r²SCAN+rVV10 run on MnC6H2O4N2·2H2O (P-1) finished: shear modulus = 14.5 GPa, Young's modulus = 37.6 GPa, Poisson ratio = 0.30, mass density = 2.17 g/cm³, hydrostatic bulk modulus = 18.6 GPa, A^U = 7.6
r2SCAN run on Rh-Cu-Ga compound Rh2CuGa (Fm-3m, cubic) finished: shear modulus = 83.9 GPa, Young's modulus = 223 GPa, Poisson ratio = 0.33, mass density = 10.8 g/cm³, hydrostatic bulk modulus = 216 GPa, A^U = 1.1
r2SCAN run on Nb-Mn-Fe compound Nb2Mn3Fe (C2, monoclinic) finished: shear modulus = 89.6 GPa, Young's modulus = 217 GPa, Poisson ratio = 0.21, mass density = 7.91 g/cm³, hydrostatic bulk modulus = 127 GPa, A^U = 0.08
r2SCAN run on orthorhombic AgInS2 finished: shear modulus = 14.9 GPa, Young's modulus = 41.3 GPa, Poisson ratio = 0.38, mass density = 4.83 g/cm³, hydrostatic bulk modulus = 58.0 GPa, A^U = 0.24 [experiment: AgInS2 (chalcopyrite, I-42d): density 4.97 g/cm³, bulk modulus 54.1 GPa]
r2SCAN run on W-Mn-Fe-Ga compound WMnFeGa (F-43m, cubic) finished: shear modulus = 94.0 GPa, Young's modulus = 238 GPa, Poisson ratio = 0.27, mass density = 11.4 g/cm³, hydrostatic bulk modulus = 170 GPa, A^U = 1.1
r2SCAN run on HfZr5N5 (C2/m) finished: shear modulus = 123 GPa, Young's modulus = 315 GPa, Poisson ratio = 0.28, mass density = 8.13 g/cm³, hydrostatic bulk modulus = 233 GPa, A^U = 0.05
r2SCAN run on Sr-Cu-In compound SrCuIn3 (I4mm, tetragonal) finished: shear modulus = 26.5 GPa, Young's modulus = 68.1 GPa, Poisson ratio = 0.29, mass density = 6.61 g/cm³, hydrostatic bulk modulus = 52.8 GPa, A^U = 0.47
r2SCAN run on TaNb2Pt3 (Pmma) finished: shear modulus = 125 GPa, Young's modulus = 322 GPa, Poisson ratio = 0.29, mass density = 16.3 g/cm³, hydrostatic bulk modulus = 253 GPa, A^U = 0.33
r²SCAN+rVV10 run on C18H6Mg3O12 (R-3, rhombohedral) finished: shear modulus = 24.5 GPa, Young's modulus = 66.5 GPa, Poisson ratio = 0.35, mass density = 2.18 g/cm³, hydrostatic bulk modulus = 63.5 GPa, A^U = 7.7
r2SCAN run on barium lanthanum oxide Ba2La2O5 (Pnma, orthorhombic) finished: shear modulus = 26.1 GPa, Young's modulus = 69.2 GPa, Poisson ratio = 0.33, mass density = 5.63 g/cm³, hydrostatic bulk modulus = 66.2 GPa, A^U = 0.15
r2SCAN run on Pt-Ag-Au compound Pt2AgAu (R-3m, rhombohedral) finished: shear modulus = 53.2 GPa, Young's modulus = 146 GPa, Poisson ratio = 0.38, mass density = 17.8 g/cm³, hydrostatic bulk modulus = 194 GPa, A^U = 1.6
r2SCAN run on Sc-Zr-Al compound Sc2Zr3Al3 (Pm, monoclinic) finished: shear modulus = 41.8 GPa, Young's modulus = 109 GPa, Poisson ratio = 0.30, mass density = 4.50 g/cm³, hydrostatic bulk modulus = 89.2 GPa, A^U = 1.9
r2SCAN run on Mn-Fe-Zn compound Mn2Fe3Zn (P4/mmm, tetragonal) finished: shear modulus = 58.6 GPa, Young's modulus = 151 GPa, Poisson ratio = 0.29, mass density = 7.38 g/cm³, hydrostatic bulk modulus = 120 GPa, A^U = 5.0
r2SCAN run on Ba-Mg-In compound Ba2MgIn6 (P-3m1, trigonal) finished: shear modulus = 20.2 GPa, Young's modulus = 51.5 GPa, Poisson ratio = 0.27, mass density = 6.12 g/cm³, hydrostatic bulk modulus = 37.8 GPa, A^U = 0.19
r2SCAN run on Ti-Nb-Mo compound Ti4Nb4Mo3 (C2/m, monoclinic) finished: shear modulus = 39.9 GPa, Young's modulus = 111 GPa, Poisson ratio = 0.39, mass density = 7.61 g/cm³, hydrostatic bulk modulus = 166 GPa, A^U = 0.67
r2SCAN run on Zr-Au-Zn compound ZrAu2Zn3 (P6/mmm, hexagonal) finished: shear modulus = 58.0 GPa, Young's modulus = 153 GPa, Poisson ratio = 0.31, mass density = 11.2 g/cm³, hydrostatic bulk modulus = 137 GPa, A^U = 0.14